First-principles data

Calculations on substitutional vanadium on the Al site in alpha-Al<sub>2</sub>O<sub>3</sub> (net spin 2 μB at charge 0 and 3 μB at charge -1) with HISS (remark: this method missed its lab check) yield a transition level above valence band (0/-1) of 5.56 eV and a transition level below conduction band (0/-1) of 3.88 eV.

With r2SCAN with half a core hole, we obtain for an O atom (neighbours Zn at 2.03 Å (which has 4 O), Zn at 2.03 Å (4 O), In at 2.16 Å (6 O), In at 2.16 Å (5 O)) in a-InGaZnO (In:Ga:Zn = 1:3:6) (defect-free, quenched sample 6, 1 eV broadening, energy scale calibrated to ZnO's measured peak) (remark: not checked against measurements; a learned potential made the glass) a peak cross-section of the O K-edge absorption (1st of 3 peaks) of 1.16 Mb, a peak cross-section of the O K-edge absorption (2nd of 3 peaks) of 1.12 Mb and a peak cross-section of the O K-edge absorption (3rd of 3 peaks) of 0.35 Mb.

With DFT-PBEsol, we obtain for the (30-31)[1-210] symmetric tilt boundary in hexagonal close-packed Ru (pulled along its normal at 0 K with the lateral lattice held, 60-site bicrystal 2.7 Å across at its narrowest with boundaries 12 Å apart, 450 eV cutoff, strain counted from the clean bicrystal's length, tension positive) (remark: a lower structure of the boundary may exist; the cell's two boundaries interact) a normal stress (at 0% strain) of 0.5 GPa, a normal stress (at 3% strain) of 13.8 GPa, a normal stress (at 6% strain) of 22.7 GPa, a normal stress (at 9% strain) of 26.4 GPa, a normal stress (at 12% strain) of 30.2 GPa and a normal stress (at 15% strain) of 32.9 GPa.

With r2SCAN on HSE06 geometries, we obtain for substitutional Ta on the Hf site paired with substitutional C on the O site in m-HfO<sub>2</sub> (charge 0, spin 1/2, on the O site with 4 Hf at a mean 2.20 Å, about C1 symmetry, nucleus: O with 3 Hf at 2.04 to 2.15 Å, 2.9 Å from the atom with the most spin) (remark: this charge is never the stable one) a quadrupole coupling eQVzz/h of ¹⁷O of -0.56 MHz and a net spin on the atom (in its Voronoi cell) of 0.029 electrons.

With r2SCAN+rVV10//rev-vdW-DF2, we obtain for the bond scission of adsorbed CCCHCHO that gives CCCHCO* and H* on rhodium (100) (remark: not checked against measurements) a reaction energy (each species adsorbed separately) of -0.02 eV.

Calculations on the reaction AsH2C(CH3)3(g) + CH3* → AsHC(CH3)3* + CH4(g) (exchange with a surface group; the molecule's H atom bonds to the surface group's C atom, and the rest of the molecule stays on the surface) at a surface Al atom on otherwise clean (110)-oriented AlSb surface (a neighbouring Sb bears H, 1.61 nm² cell) with transition-state theory on r2SCAN+rVV10 (remark: not checked against measurements) yield a log10 of the rate constant of crossing the barrier in s⁻¹ (from the adsorbed state, 400 °C) of 3.7, a log10 of the rate constant of crossing the barrier in s⁻¹ (from the adsorbed state, 550 °C) of 5.3 and a log10 of the rate constant of crossing the barrier in s⁻¹ (from the adsorbed state, 700 °C) of 6.4.

Calculations on subsurface interstitial N under the Si/Ti-terminated TiSi(210) surface (axes b < c < a, the most weakly bound atom of an adsorbed layer of 10.3 N atoms/nm² (10 per cell), with the others left on the surface, most stable site up to 2.15 Å deep) with rev-vdW-DF2 (remark: the layer reconstructs the surface, and other reconstructions may be lower) yield a vibrational frequency of N in the fixed host (lowest of three modes) of 411 cm⁻¹, a vibrational frequency of N in the fixed host (middle of three modes) of 421 cm⁻¹ and a vibrational frequency of N in the fixed host (highest of three modes) of 730 cm⁻¹.

Calculations on a substitutional Ce atom in Ge with DFT-r2SCAN yield a Bader charge of the Ce atom (defect charge +1) of 1.46 e and a Bader charge of the Ce atom (defect charge -1) of 1.47 e.

With HISS, we obtain for Ge on Si's site near the interface of pseudomorphic Si0.5Ge0.5 on Si(001) (7.5 Å into the Si from interface 1, at a site bonded to 4 Si, Fermi level at the VBM of Si0.5Ge0.5, against Ge and Si) (remark: one site in one model; not checked against measurements) a formation energy (charge 0) of 0.01 eV.

With DD-r2SCAN, we obtain for substitutional vanadium on the Al site in AlAs (net spin 2 μB at charge 0 and 3 μB at charge -1) (remark: such values missed their lab check) a relaxation energy (charge 0, from the geometry of charge -1) of 0.22 eV, a Huang Rhys factor (charge 0, from the geometry of charge -1) of 11, an effective phonon energy (charge 0, along the 0/-1 configuration coordinate) of 18 meV, a relaxation energy (charge -1, from the geometry of charge 0) of 0.20 eV, a Huang Rhys factor (charge -1, from the geometry of charge 0) of 11 and an effective phonon energy (charge -1, along the 0/-1 configuration coordinate) of 17 meV.

With PBEsol on rescaled r2SCAN geometries, we obtain for interstitial H paired with interstitial O in cubic RuAl [Pm-3m, cubic] (CsCl type structure, 108-site supercell, 2.99 Å apart, sharing no host neighbours, H beside 2 Ru and 2 Al, O beside 2 Al and 2 Ru) (remark: not checked against measurements) a binding energy (positive if they attract) of -0.023 eV.

Calculations on SiHMe3 adsorbed on hydroxylated β-Ga2O3(010), with 5.8 terminal OH and 5.8 bridging OH per nm² (coverage 0.73 per nm², intact) with RPBE-D3//r2SCAN+rVV10 (remark: not checked against measurements) yield an adsorption energy (negative if bound) of -0.58 eV.

Calculations on SiH<sub>2</sub>I<sub>2</sub>(ads) on Si-terminated t-MoSi<sub>2</sub>(112) (F precoverage = 14.5 nm⁻²) (1.24 nm² cell) with rev-vdW-DF2 (remark: the surface itself rearranges; an adsorbed state may be short-lived; the layer has a lower arrangement that the search missed; may include a further rebuilding of the surface) yield a net Bader charge on the adsorbate of 0.12 e, a work function change on adsorption of -0.33 eV and a highest harmonic wavenumber of the adsorbate of 2204 cm-1.

With r2SCAN on HSE06 geometries, we obtain for Al on Zr's site next to interstitial H in monoclinic ZrO2 [P21/c] (charge -1, spin 1/2, about C1 symmetry, nucleus: O with 4 Zr at 2.16 to 2.28 Å, 2.18 Å from the atom with the most spin) (remark: this charge is never the stable one) a net spin on the atom (in its Voronoi cell) of 0.065 electrons.

With DFT-r2SCAN, we obtain for an O atom (bonded to 2 Ga and 1 Zn; 3.86 Å from the defect) at interstitial H (charge -1; as H on metal; nearest metals Zn at 1.6 Å, Zn at 1.7 Å, Ga at 2.7 Å, Zn at 3.0 Å and Ga at 3.5 Å) in amorphous Ga-Zn oxide (Ga:Zn = 1:2) (remark: not checked against measurements; a learned potential made the glass; usually not the lowest form at this charge; includes a lasting rearrangement of the glass; without the cell's charged background, about 0.2 eV higher per unit of positive charge; with the core hole its sign may differ) an initial-state O 1s binding-energy shift (relative to its element's mean in the defect-free film) of -0.06 eV and an initial-state O 1s binding-energy shift (relative to the same atom without the defect) of 0.02 eV.

Calculations on an O atom (bonded to 3 In and 1 Zn at 2.05 to 2.20 Å) in amorphous In-Zn oxide (In:Zn = 2:1) (defect-free, quenched sample 8) with LAK on r2SCAN geometries (remark: such values missed their lab check; a learned potential made the glass) yield a quadrupole coupling C_Q of ¹⁷O of -2.10 MHz.

With DFT-r2SCAN, we obtain for an O atom (bonded to 2 In and 1 Zn; to 2 In and 2 Zn without the defect; 1.61 Å from the defect) at interstitial H (charge +1; as a hydroxyl; nearest metals Zn at 2.3 Å, In at 2.7 Å, Zn at 2.8 Å, In at 2.9 Å and Zn at 3.0 Å) in a-In-Zn-O (cation ratio In:Zn = 1:2) (remark: not checked against measurements; a learned potential made the glass; includes a lasting rearrangement of the glass; without the cell's charged background, about 0.2 eV higher per unit of positive charge; with the core hole its sign may differ) an initial-state O 1s binding-energy shift (relative to its element's mean in the defect-free film) of -0.42 eV and an initial-state O 1s binding-energy shift (relative to the same atom without the defect) of -0.45 eV.

With r2SCAN with semicore states, we obtain for an O atom (bonded to 2 In and 2 Zn at 2.01 to 2.20 Å) in a-InGaZnO (In:Ga:Zn = 1:4:1) (defect-free, quenched sample 8) (remark: such values missed their lab check; a learned potential made the glass) a quadrupole coupling C_Q of ¹⁷O of 2.07 MHz.

With LAK on r2SCAN geometries, we obtain for an O atom (neighbours Ga at 1.83 Å (which has 4 O), In at 2.06 Å (5 O), In at 2.11 Å (5 O); 2.66 Å from the defect) at an O vacancy (charge +2; the missing O was bonded to 2 In and 1 Ga; nearest metals In at 2.3 Å, Ga at 2.6 Å, In at 2.8 Å, Zn at 3.0 Å and In at 3.8 Å) in a-InGaZnO (In:Ga:Zn = 4:1:1) (remark: such values missed their lab check; a learned potential made the glass) a quadrupole coupling C_Q of ¹⁷O of 5.09 MHz and a field-gradient asymmetry η of 0.25.

With PBEsol ΔSCF on r2SCAN+rVV10 geometries, we obtain for a surface Ga atom (bonded to 3 N, and to C of the adsorbate; 0.1 Å below the adsorbate-free surface's top heavy atom) beside intact adsorbed acetylacetone (enol) on clean GaN(10-10) surface (coverage 1.01 per nm²) (remark: its lab check passed, but had no case like this; its calibration, in a metal, may not carry over; at best metastable, as a reacted form is lower) a core-level Ga 2p3/2 binding energy (from the vacuum level of the adsorbate-free surface, calibrated to one measured line) of 1121.93 eV.

Calculations on water attack on cluster-modeled SiO<sub>2</sub> (Si(OSiH<sub>3</sub>)F<sub>2</sub>-OSiH<sub>3</sub>) with Si-O bond rupture in aqueous solution (1 further explicit water, in pure water, associative path) with DLPNO-CCSD(T)/CBS//B3LYP-D4 plus ωB97M-V/SMD solvation (remark: this method missed its lab check) yield a Gibbs energy of the reactant complex relative to the separated reactants (25 °C) of 24.3 kJ/mol, a Gibbs energy of the first transition state relative to the separated reactants (Si-O forms, 25 °C) of 43.7 kJ/mol, a Gibbs energy of the first intermediate relative to the separated reactants (adduct, 25 °C) of 41.9 kJ/mol, a Gibbs energy of the second transition state relative to the separated reactants (2 H transfers, 25 °C) of 84.6 kJ/mol, a Gibbs energy of the second intermediate relative to the separated reactants (adduct, 25 °C) of 53.9 kJ/mol and a Gibbs energy of the third transition state relative to the separated reactants (Si-O breaks, 25 °C) of 54.3 kJ/mol.

Calculations on a neutral P atom on C's site in clean diamond(001)-2×1 (1.01 nm² cell) with rev-vdW-DF2//r2SCAN+rVV10 (remark: r2SCAN+rVV10 missed its lab check; a carrier lies partly on the slab's underside; its electronic state is in doubt; the reference's carrier lies at the surface, so it depends on that one's depth) yield a segregation energy from the ninth atomic layer to the third atomic layer (between the dimer rows) (negative if favourable) of -2.40 eV, a segregation energy from the ninth atomic layer to the fourth atomic layer (between the dimer rows) (negative if favourable) of -1.64 eV, a segregation energy from the ninth atomic layer to the fourth atomic layer (under a dimer row) (negative if favourable) of 0.06 eV and a segregation energy from the ninth atomic layer to the sixth atomic layer (negative if favourable) of -0.36 eV.

Calculations on Hf segregant at the N-terminated Cu(111)/WC-type TaN(0001) coincidence interface (substituting on the most compressed Cu site, one solute atom per 0.66 nm², matched at 4:3 surface cells, rotated by 30°, TaN strained by -0.6% and -0.6%) with DFT-r2SCAN (remark: not checked against measurements; an idealized interface, with no sites tried inside the TaN; may depend strongly on the coverage; the two sides sheared, so it depends on the coverage) yield a segregation energy from a substitutional site in bulk Cu (negative if bound) of -0.12 eV.

Calculations on a freestanding Hf<sub>0.5</sub>Zr<sub>0.5</sub>O<sub>2</sub> membrane with (001) faces and 6 cation layers, derived from the monoclinic P21/c polymorph (Hf and Zr in alternate planes, 2×1 cell, bare, doped with 2 N for O and 1 O vacancy per 53 Å² cell, dopants in the middle layers) with one-shot HSE06 on r2SCAN+rVV10 orbitals and geometries (remark: not checked against measurements; the doped film is only metastable; the k-mesh can miss a band edge) yield an ionisation energy (face with the higher vacuum level before doping) of 8.15 eV, an ionisation energy (face with the lower vacuum level before doping) of 7.36 eV, an electron affinity (face with the higher vacuum level before doping) of 3.97 eV, an electron affinity (face with the lower vacuum level before doping) of 3.18 eV and a calculated band gap (counting any surface states) of 4.18 eV.